Computed values

formula	space group	case	functional	remark	result
tetragonal ordered In0.2Ga0.8Sb	I-4, no. 82	(100) face, 19.6 Å film	HISS+SOC	-	calculated energy gap 1.05 eV
hexagonal ordered Cs2.5K0.5Bi	P-6m2, no. 187	potassium-site sodium, 1 in 4	PBEsol	-	substitutional energy 0.16 eV
Nb4CrFeB4	P4/m	-	OFR2	-	electronic density of states near the Fermi level (within about 0.4 eV) 0.386 states/eV per atom; electron spin polarization in an energy window around EF 16.69 %; maximum local spin moment 1.865 μ_B; energy of mixing ΔE_mix (reference states: Nb2FeB2 and Nb2CrB2, both in space group P4/mbm) -4.754 meV per atom
rhombohedral Al2N4ScY	R3m, no. 160	(11-20) face, 6.2 Å film	rev-vdW-DF2	-	calculated energy gap 1.47 eV
tetragonal InLa2Rh4Sn3	P-4m2, no. 115	neutral rhodium vacancy (site 3 of 3), 30-atom cell, from the pure elements	r²SCAN	-	defect formation energy 1.08 eV
Zr2PdAl	P4/mmm	Ta substituting for Zr, 1 in 16	HSE06	-	electronic density of states near the Fermi level (within about 0.4 eV) 0.573 states/eV per atom
orthorhombic ordered InP0.2As0.6Sb0.2	Imm2, no. 44	(100) face, 8.7 Å film	LDA	doubtful: it includes the strain energy of another functional's geometry	surface formation energy 0.61 J/m²
double perovskite La2O6PtZn	-	oxygen-site selenium (site 3 of 3), 1 in 24	r²SCAN	-	calculated largest energy gap near the Fermi level 1.730 eV; calculated energy gap between occupied and unoccupied states 1.730 eV
Ba3Fe2O5Br2	I213	N substituting for O (4-fold site), 1 in 10	r²SCAN	not the ground state	net spin magnetic moment per cell 19 μ_B; maximum local spin moment 3.781 μ_B
monoclinic ordered In0.5Ga0.5NbO4	P2, no. 3	-	PBEsol	-	calculated energy gap 3.16 eV
hexagonal Co9Ir	P-6m2, no. 187	cobalt-site palladium (site 1 of 5), 3.7% Pd	optB88-vdW	-	electronic density of states near the Fermi level (within about 0.4 eV) 1.103 states/eV per atom; electron spin polarization in an energy window around EF -30.76 %; net spin magnetic moment per cell 41.23 μ_B; maximum local spin moment 1.618 μ_B
orthorhombic AlHfRu4Ti2	Pmmm, no. 47	-	r²SCAN	-	polycrystalline shear wave velocity 3.318 km/s; Debye temperature from elastic wave velocities 449.1 K
trigonal MnO6SrTe	P312, no. 149	neutral oxygen interstitial, 27-atom cell	r²SCAN	-	calculated largest energy gap near the Fermi level 1.682 eV; calculated energy gap between occupied and unoccupied states 1.682 eV
LaPdSi	P63/mmc	-	r2SCAN+SOC	-	electronic density of states near the Fermi level (within about 0.4 eV) 0.721 states/eV per atom
rhombohedral In3La4	R-3, no. 148	(10-10) face, 8.4 Å film	r²SCAN	-	mean distance to the closest neighbouring atom 3.263 Å; film thickness measured between the outermost atomic centers 7.710 Å; minimum nearest-neighbour distance 3.081 Å
trigonal Ca2I6Pb	P-31m, no. 162	-	r²SCAN	doubtful: it includes the strain energy of another functional's geometry	E_f -1.66 eV/atom
VW2GeSi5	I4mm	(110) surface, 9.0 Å film	LDA	-	workfunction 4.42 eV
Sc5Si2Te2	Cmce	-	PBEsol	-	B0 83 GPa
rhombohedral Cd3O7Zn4	R3m, no. 160	neutral zinc-on-cadmium antisite (site 1 of 3), 42-atom cell, from the pure elements	HSE06	doubtful: it includes the strain energy of another functional's geometry	defect formation energy -1.25 eV
MgTa2S4	Imm2	neutral S vacancy (4-fold site), 35-atom cell	HSE06	-	calculated largest energy gap near the Fermi level 0.638 eV; calculated energy gap between occupied and unoccupied states 0.638 eV
monoclinic HfPt4S4Se6	C2/m, no. 12	neutral sulfur vacancy (next to 2 Hf and 1 Pt), 30-atom cell, from the pure elements	r2SCAN+D3(BJ)	-	defect formation energy 2.53 eV
monoclinic Al4Ni7Pt	Pm, no. 6	-	EAM (force field)	-	polycrystalline shear wave velocity 2.024 km/s; Debye temperature from elastic wave velocities 289.6 K
orthorhombic CuGaZr	Pnma, no. 62	(100) face, 9.7 Å film	HSE06	-	calculated energy gap 0.00 eV
MgCdHgS3	P3m1	Ga substituting for Hg (site 2 of 2), 1 in 6	HSE06	-	calculated energy gap between occupied and unoccupied states 0.000 eV
ZrPbO4	I41md	(110) surface, 12.3 Å film	r²SCAN	-	surface formation energy 1.16 J/m²
rhombohedral O4PuSr	R-3m, no. 166	(11-20) face, 7.8 Å film	PBEsol	-	magnetic moment per atom 0.33 Bohr magnetons per atom
triclinic Ag2SSe3SiSr	P1, no. 1	-	HSE06	-	unit cell dimension a 6.307 Å; lattice parameter b 6.361 Å; c-axis length 6.380 Å
In6AsSb5	P-1	Si substituting for Sb (site 3 of 3), 1 in 10	r²SCAN	-	electronic density of states near the Fermi level (within about 0.4 eV) 0.531 states/eV per atom
hexagonal GaIn2Mg6	P-62m, no. 189	(10-10) face, 13.9 Å film	r²SCAN	-	workfunction 3.96 eV
orthorhombic Ag3La2Ni	Pmm2, no. 25	-	HSE06	-	calculated energy gap 0.00 eV
Pt2AuTe3	P-3m1	S substituting for Te, 1 in 18	PET-OMat-S (machine-learned potential)	-	substitutional energy 0.09 eV
orthorhombic ordered PbSe0.5Te0.5	Imma, no. 74	tellurium-site antimony (site 2 of 2), 12.5% Sb	PBEsol	-	calculated energy gap between occupied and unoccupied states 0.000 eV